First-principles data

| Compound | Space group | Case | Theory | Remark | Highest optical phonon frequency at Γ [cm^-1] |
|---|---|---|---|---|---|
| monoclinic V3Zn6Al2Ga | C2/m, monoclinic | -2.25% (001) biaxial strain, out-of-plane dimension fixed | r2SCAN meta-GGA | without LO-TO splitting | 393 |